Simulation summary

formula & symmetry & system & method & remark & result \\
\hline
hydroxylated hexagonal La₂O₃(0001) surface with 10.0 OH/nm² & - & reaction O-H* + O-Zr(NMe2)3* → (O)2Zr(NMe2)2* + HNMe2 (later ligand exchange; following O-H* + Zr(NMe2)4 → O-Zr(NMe2)3* + HNMe2; the grafted Zr is bonded to one O and two OH of the surface), 1.20 nm² supercell & transition-state theory on RPBE//r²SCAN+rVV10 & r2SCAN+rVV10 missed its lab check on barriers & log10 of the rate constant of crossing the barrier in s⁻¹ (100 °C) 11.4; log10 of the rate constant of crossing the barrier in s⁻¹ (200 °C) 11.7; log10 of the rate constant of crossing the barrier in s⁻¹ (300 °C) 11.9; log10 of the rate constant of crossing the barrier in s⁻¹ (400 °C) 12.0 \\
gaseous Zr(tBu)(OMe)3 & - & name: (tert-butyl)trimethoxozirconium & B2GP-PLYP-D3(BJ)//ωB97X-D3(BJ) & not checked against measurements; the ion is at best metastable & adiabatic electron affinity -0.45 eV; anion vertical detachment energy 0.57 eV \\
the reaction cyclo[CCH2CH2CHCHCHCH2CH]* → cyclo[CCH2CH2CCHCH2CHCH]* + H* on Ir(100) & - & - & r²SCAN+rVV10//rev-vdW-DF2 & not checked against measurements & reaction energy (each species adsorbed separately) -0.55 eV \\
isolated Sn adatom on TiN(111) with F adsorbed at full coverage on the would-be N sites of the next layer & - & no reaction with the surface & RPBE & the same calculation in r2SCAN+rVV10 missed its lab check; rests on an intact structure that is metastable against reacting with the surface; an idealized termination & binding energy against the free atom (positive if bound) 0.11 eV \\
HfF4(-111) & - & reaction Hf* + F* + SiH4(g) → HfH* + SiH3F(g) at a top Hf atom (originally bonded to 6 F), 1.78 nm² cell & RPBE//r²SCAN+rVV10 & not checked against measurements & reaction energy of the ligand's uptake 0.71 eV \\
vanadium nitride (VN) & P-6m2, No. 187 & Nb diffusion via vacancies, V-site substitutional–vacancy pair, vacancy also on the V site & r2SCAN meta-GGA & - & Bader charge of Nb (at the transition state) 1.90 e; magnetic moment of Nb (at the transition state) 0.01 μB; relaxation volume (at the transition state) 6.0 Å³; shortest Nb-N distance (at the transition state) 2.09 Å; shortest Nb-V distance (at the transition state) 2.66 Å \\
clean β-Ga₂O₃(010) slab & - & ordered monolayer of the phosphonic acid C18H39O3P (R-PO(OH)2 → RPO3H* + H*, R = octadecyl, H* on a surface anion), 3-molecule cell, 4.37 molecules/nm² & rev-vdW-DF2 & not checked against measurements; the uncoated surface has a lower, rebuilt form; protons moved, so the layer isn't quite the equation's product & reaction energy per molecule (from the uncoated surface and the gas, negative if favourable) -4.64 eV; reaction energy per area (from the uncoated surface and the gas, negative if favourable) -20.2 eV/nm² \\
transition state for gas-phase abstraction from RhH(CO)₄ by atomic oxygen to give Rh(CO)₄ and OH & - & reaction path with spin multiplicity 3 & ωB97X-D3(BJ) & - & Rh-H distance (breaking bond) 1.59 Å; Rh-H Mayer bond order (breaking bond) 0.72; O-H distance (forming bond) 1.95 Å; O-H Mayer bond order (forming bond) 0.07 \\
H atom on ethylbenzene-precovered Mo(321), 1.8 PhEt per nm² & - & 1.67 nm² cell, PhEt: ethylbenzene & optB88-vdW//rev-vdW-DF2 & the same calculation in rev-vdW-DF2 missed its lab check on clean surfaces; the clean surface's cell may differ in width & change in adsorption energy from the clean surface (positive if weaker) 0.02 eV \\
a Ga vacancy near the interface of SiO2 on GaN(1-100) & - & 3.4 Å into the GaN from interface 2, at a site bonded to 4 N & HSE06 hybrid DFT & one site in one model; this method missed its lab check & isotropic N-14 hyperfine coupling of the atom with the most spin (charge state 0) 12.7 MHz \\
zinc-blende GaP & F-43m & O on P's site next to Zn on Ga's site, charge 0, atom: Zn with 3 P at 2.29 Å, part of the defect & PBEsol ΔSCF on r²SCAN geometries & such values missed their lab check, which had only other elements; one k-point can split like atoms by about 0.3 eV & core-level Zn 2p binding-energy shift (relative to Zn on Ga's site at charge -1) 0.81 eV \\
interstitial O near the interface of SiO2 on Si(001) under 1.5% biaxial tension & - & 5.1 Å into the amorphous SiO2 from interface 2, bonded to 1 O + 1 Si at charge 0, bonded to 2 Si at charge -2 & r2SCAN meta-GGA & one site in one model; shallow levels aren't counted; the defect moves or rebonds away from this site; its depth differs with its charge & stable charge with the Fermi level at the VBM of Si -1 e; stable charge with the Fermi level at the CBM of Si -2 e \\
amorphous mixed oxide of indium, gallium and zinc in the atomic proportions 2:1:3 & - & hydroxyl's O at interstitial H (charge +1) & r²SCAN ΔSCF & a learned potential made the glass; without the cell's charged background, about 0.2 eV higher per unit of positive charge; some sites include a lasting rearrangement of the glass & core-level O 1s binding-energy shift (relative to its element's mean in the defect-free film, mean over 29 sites) 1.40 eV; core-level O 1s binding-energy shift (relative to its element's mean in the defect-free film, lowest of 29 sites) 0.53 eV; core-level O 1s binding-energy shift (relative to its element's mean in the defect-free film, highest of 29 sites) 2.23 eV; core-level O 1s binding-energy shift (relative to its element's mean in the defect-free film, mean over the 8 sites where it's bonded to 2 In and 1 Zn) 1.25 eV; core-level O 1s binding-energy shift (relative to its element's mean in the defect-free film, mean over the 3 sites where it's bonded to 3 In) 1.58 eV; core-level O 1s binding-energy shift (relative to its element's mean in the defect-free film, mean over the 5 sites where it's bonded to 1 In, 1 Ga and 1 Zn) 1.66 eV \\
the gas-phase protolysis TaH2Cl3 + H2 → TaH3Cl2 + HCl & - & - & ωB97X-D3(BJ) & - & Ta-H distance (new bond in the first product) 1.73 Å; Ta-H Mayer bond order (new bond in the first product) 0.95; Hirshfeld charge on the Ta in the first product 0.52 e; H-Cl distance (new bond in the second product) 1.28 Å; H-Cl Mayer bond order (new bond in the second product) 0.99 \\
Si0.5Ge0.5(100), with OH on each dimer's Si and H on its Ge, on alternate sides of the row & - & Si atom (in SiH3; bonded to 3 H, and to Si of the surface) of reacted Si2H6 (split into SiH3 (on Si) and H4OSi (with OH from the slab, with no bond to the surface)), coverage 0.82 per nm² & r²SCAN ΔSCF on r²SCAN+rVV10 geometries & its lab check passed, but had no case like this; one random arrangement of the alloy; other products may be lower & core-level Si 2p3/2 binding energy (from the vacuum level of the adsorbate-free surface, calibrated to one measured line) 104.48 eV; core-level Si 2p3/2 binding-energy shift (relative to the substrate's own line) 0.85 eV; initial-state part of the Si 2p3/2 shift (relative to the substrate's own line) -0.33 eV; final-state (screening) part of the Si 2p3/2 shift (relative to the substrate's own line) 1.18 eV \\
Al(iPr-amd)I adsorbed on Al-terminated Ni2Al3(10-11) & - & iPr-amd: N,N'-diisopropylacetamidinate & r²SCAN+rVV10//rev-vdW-DF2 & the same calculation in rev-vdW-DF2 missed its lab check; some starts fell apart, so it may be short-lived & formation energy (against Al(s), CH4(g), NH3(g), HI(g) and H2(g)) 3.32 eV \\
the reaction (CH3)2NNH2* → CH3N(CH2)NH2* + H* on Ru(0001) precovered with 4.9 C2H5 per nm² & - & 1.02 nm² cell & harmonic transition-state theory on r²SCAN+rVV10//rev-vdW-DF2 & the same calculation in rev-vdW-DF2 missed its lab check on clean surfaces' barriers; the layer has a lower arrangement that the search missed; the search may have missed a lower arrangement of the layer; any barrier to entering the layer is left out; may be too fast, as any rise to the separated fragments isn't counted & log10 of the reaction probability per collision from the gas (300 °C, if the layer doesn't block it) -2.0 \\
gas-phase dissociative ionization e⁻ + VCpF → VF + Cp⁺ + 2 e⁻ & - & - & CCSD(T)//ωB97X-D3(BJ) & not checked against measurements & thermochemical threshold energy at 0 K 13.25 eV \\
ordered Hf₀.₅Zr₀.₅O₂ & Pc, No. 7 & F replacing O neighboring Ga replacing Hf, polar orthorhombic phase, Hf and Zr in alternate (001) planes, charge +1, spin 1/2, on the O site with 2 Hf and 1 Zr at a mean 2.11 Å, about C1 symmetry, nucleus: F with 1 Hf at 2.08 Å and 1 Zr at 2.21 Å, part of the defect, 2.66 Å from the atom with the most spin & r²SCAN on HSE06 geometries & a lower, rearranged state exists & net spin on the atom (in its Voronoi cell) 0.004 electrons \\
(CH₃)₂NNH₂ on Rh(111) in the presence of preadsorbed acac (1.9 ligands/nm²) & - & 1.57 nm² cell, acac: acetylacetonate & RPBE//rev-vdW-DF2 & the same calculation in rev-vdW-DF2 missed its lab check on clean surfaces & adsorption energy (negative if bound) -0.10 eV \\
gaseous SnCl3(OPh) & - & name: trichloro(phenoxo)tin & binary-encounter-Bethe (BEB) theory on G0W0 levels//ωB97X-D3(BJ) & not checked against measurements & electron energy at the peak of the ionization cross section 72 eV \\
amorphous phase of GeSe₂ & - & reaction Se-Se + CH3OH → Se-OCH3 + H-Se of one molecule with one Se-Se bond, at one 2.38 Å bond picked for a low transition state, with the attacked Se bonded to 1 Ge and 1 Se, and the leaving Se to 1 Ge and 1 Se at an angle of 96° to the bond & transition-state theory on r²SCAN+rVV10 & not checked against measurements; a learned potential made the glass; may be several orders of magnitude too high; a higher saddle may lie on the way; no tunnelling or back reaction & log10 of the rate constant in s⁻¹ (once the molecule is beside the bond, 25 °C) -20.1 \\
monoclinic zirconia & - & Cl replacing O neighboring Mg replacing Zr, charge -2, spin 1/2, on the O site with 3 Zr at a mean 2.09 Å, about C1 symmetry, nucleus: Zr with 6 O at 2.12 to 2.29 Å and 1 Cl at 2.48 Å, with the most spin & r²SCAN on HSE06 geometries & hardly checked against measurements for such a metal; much of the isotropic part may be the PAW potential's error; the isotropic part is numerically unsure by about 3 MHz; the orbital term is left out, and may be large; the isotropic part lacks core polarization; in a test radical the isotropic part was over 25% off the all-electron value & isotropic ⁹¹Zr hyperfine coupling a 45.6 MHz \\
amorphous In-Ga-Zn oxide (In:Ga:Zn = 3:2:1) & - & Ga atom (bonded to 4 O; 3.04 Å from the defect) at an O vacancy holding one H (charge +1; as H on metal; the missing O was bonded to 1 In and 2 Ga; nearest metals Ga at 1.7 Å, Ga at 2.1 Å, In at 2.5 Å, Ga at 3.0 Å and Zn at 3.6 Å) & r2SCAN meta-GGA & not checked against measurements; a learned potential made the glass; without the cell's charged background, about 0.2 eV higher per unit of positive charge; with the core hole its sign may differ & initial-state Ga 1s binding-energy shift (relative to its element's mean in the defect-free film) 0.10 eV; initial-state Ga 1s binding-energy shift (relative to the same atom without the defect) 0.14 eV \\
Ni/InP(110) (single adatom, bare surface) & - & - & transition-state theory on HSE06//r²SCAN+rVV10 with r²SCAN+rVV10's prefactor & the same calculation in r2SCAN+rVV10 missed its lab check on barriers; the adatom is metastable, as it's lower once it enters or rearranges the surface; it lies within the top layers, so is no ordinary adatom & rate per path of hopping in the easiest direction (25 °C) 1800 s⁻¹; rate per path of hopping in the easiest direction (100 °C) 140000 s⁻¹; rate per path of hopping in the easiest direction (250 °C) 1.9e+07 s⁻¹; rate per path of hopping in the easiest direction (400 °C) 3e+08 s⁻¹ \\
β-Si₃N₄(0001) functionalized with NH₂ at 6.0/nm² and NH at 6.0/nm² & - & band of the scissor of NH2 bonded to Ru and Si (one mode per cell) at the reacting site after the step Ru(dmbd)(CO)3 → Ru(dmbd)(CO)2* + CO (dmbd = 2,3-dimethylbutadiene), 1.5 nm² surface cell & rev-vdW-DF2 & not checked against measurements; the product may have lower forms & infrared intensity (per cell, field normal to the surface) 2.2 km/mol \\
elementary step MoOBr* → MoBr* + O* on the O-precovered (8.9 per nm²) Si-terminated Mo₃Si(110) surface & - & supercell area of 1.35 nm² & harmonic transition-state theory on r²SCAN+rVV10//rev-vdW-DF2 & the same calculation in rev-vdW-DF2 missed its lab check on clean surfaces' barriers; the surface itself rearranges; the layer rearranges into a lower form than its reference; the layer has a lower arrangement that the search missed; the layer rearranges into a higher form than its reference, and a lower one may exist & log10 of the backward rate constant in s⁻¹ (300 °C, per site at unit coverages) 7.7 \\
fluorinated (111)-oriented slab of bixbyite In₂O₃ with 3.4 × 10¹⁴ fluorine atoms per cm² & - & reaction In* + 3 F* + 2 Htfac(g) → In vacancy + InF(tfac)2(g) + 2 HF(g) (tfac = trifluoroacetylacetonate) at a top In atom (originally bonded to 3 O and 3 F), 1.78 nm² supercell & ωB97M-V//r²SCAN+rVV10 & r2SCAN+rVV10 missed its lab check on which materials etch & overall reaction energy per atom removed 5.28 eV \\
wurtzite aluminum nitride & P6₃mc, No. 186 & Ni replacing Al, charge -1, spin 1, about Cs symmetry, nucleus: Ni with 4 N at 2.01 to 2.03 Å, part of the defect and with the most spin & r²SCAN on HSE06 geometries & transition-metal guests' couplings missed their lab check; much of the isotropic part may be the PAW potential's error; the orbital term is left out, and may be large & isotropic ⁶¹Ni hyperfine coupling a 40.1 MHz \\
wurtzite AlN with Ca on 16.7% of the cation sites and Ti on 16.7% of the cation sites & - & (0001) film at -3% biaxial strain, one quasi-random Al32Ca8Ti8N48 cell, lowest unconstrained path found for polarization reversal in 48 formula units & HSE06 on r²SCAN+rVV10 geometries & not checked against measurements & switching barrier 53.4 meV per formula unit \\
SiO₂(101) (α-cristobalite, 4.9 single silanols/nm²) & - & band of the rock of CH3 bonded to Si (mixed with the motion of the slab's own bonds; the 3rd highest in wavenumber of 3 such; one mode per cell) at the reacting site before the step O-SiMe3* + AlCl3 → O-AlCl2* + SiMe3Cl (earlier: SiMe3(NMe2) binds at O-H and loses NMe2 as HNMe2), 1.6 nm² surface cell & r²SCAN+rVV10 & not checked against measurements; less sure, as it couples to atoms that were held & infrared intensity (per cell, field normal to the surface) 0.4 km/mol \\
Si(100)-(2×1), with one H on each dimer atom, after adding 2.5 HCl per nm² & - & one impact of a neutral 25 eV Ar atom, at normal incidence, lateral offsets 0.89 Å from H (0.8 Å down from the top) and 0.40 Å from Si (2.1 Å down from the top), surface at 0 K & PBEsol on r²SCAN geometries & not checked against measurements; a longer run might end differently; one trajectory, not a mean & lasting energy change (of the relaxed slab and whatever left it, at rest, over the untouched slab and the free projectile) 2.76 eV \\